DFT results

- polar orthorhombic (Pca21) Hf₀.₇₅Zr₀.₂₅O₂ with Si on 3.12% of the cation sites, stress-free, one quasi-random Hf23Zr8SiO64 cell, uniform polarization reversal through the tetragonal structure: HSE06 on r2SCAN+rVV10 geometries (remark: not checked against measurements; the tetragonal structure is distorted) polarization reversal barrier 26.9 meV per formula unit
- isolated slab with 6 metal-atom layers built from bulk P21/c ZrO₂ in the (001) orientation, 2×1 cell, bare, doped with 2 In for Zr and 1 O vacancy per 54 Å² cell, dopants in the outermost cation layer: LDA on r2SCAN+rVV10 geometries (remark: not checked against measurements) E_sol per In (bixbyite In₂O₃ → monoclinic ZrO₂) 0.069 eV per In, doping-induced change in the vacuum level difference (dopant-side surface minus opposite surface) -0.48 eV
- amorphous indium gallium zinc oxide with an atomic ratio of In:Ga:Zn = 3:1:1, O atom (bonded to 3 In and 1 Zn at 2.01 to 2.21 Å), defect-free, quenched sample 5: LAK on r2SCAN geometries (remark: such values missed their lab check; a learned potential made the glass) nuclear quadrupole coupling constant C_Q of ¹⁷O -1.60 MHz
- amorphous In-Ga oxide (In:Ga = 2:1), O atom (bonded to 3 In; 2.69 Å from the defect) at an O vacancy holding one H (charge +1; as H on metal; the missing O was bonded to 2 In and 2 Ga; nearest metals Ga at 2.0 Å, In at 2.0 Å, In at 2.2 Å, Ga at 2.5 Å and Ga at 3.7 Å): HSE06 on r2SCAN geometries (remark: such values missed their lab check; a learned potential made the glass) nuclear quadrupole coupling constant C_Q of ¹⁷O 5.15 MHz
- α-cristobalite SiO₂(101) with single silanols (one OH per surface Si) at 4.9 per nm², reaction O-SiH2(SiH3)* + O3 → O-SiH(SiH3)(OOOH)* (oxidant's insertion; following O-H* + Si3H8 → O-SiH2(SiH3)* + SiH4; the grafted Si is bonded to one O of the surface), 1.63 nm² cell: rev-vdW-DF2//r2SCAN+rVV10 (remark: not checked against measurements) adsorption energy of the reactant before it reacts (negative values mean binding) -0.32 eV, reaction energy relative to the separated reactants -3.37 eV, energy change from the separated reactants to the product, at the best site located -3.61 eV
- NiCl₂(a) → NiCl(a) + Cl(a) on Si-terminated NiSi₂(111) predosed to a coverage of 7.8 H atoms/nm², 1.15 nm² cell: r2SCAN+rVV10//rev-vdW-DF2 (remark: the same calculation in rev-vdW-DF2 missed its lab check on clean surfaces' barriers; the layer rearranges into a higher form than its reference, and a lower one may exist) E_TS relative to the gas-phase reactant -1.60 eV, difference in gas-referenced transition-state energy between the covered and clean surfaces (covered − clean) 1.24 eV
- reaction Ni(tmeda)(CH3)Cl* → Ni(tmeda)Cl* + CH3* on Al-terminated NiAl(100), tmeda: tetramethylethylenediamine: harmonic transition-state theory on rev-vdW-DF2 (remark: this method missed its lab check on barriers; a bond is so stretched that an adsorbate may be little more than its pieces; the saddle has no imaginary mode on a rigid slab) log10 of the forward rate constant in s⁻¹ at 200 °C 9.1, log10 of the forward rate constant in s⁻¹ at 300 °C 9.7, log10 of the forward rate constant in s⁻¹ at 400 °C 10.1
- amorphous In-Ga-Zn oxide (In:Ga:Zn = 10:1:1), In atom (bonded to 5 O; 3.83 Å from the defect) at interstitial H (charge +1; as a hydroxyl; nearest metals In at 2.8 Å, In at 2.9 Å, In at 2.9 Å, In at 3.0 Å and In at 3.0 Å): LAK on r2SCAN geometries (remark: such values missed their lab check, which had only other elements; a learned potential made the glass; includes a lasting rearrangement of the glass) quadrupole coupling constant C_Q of ¹¹⁵In 254 MHz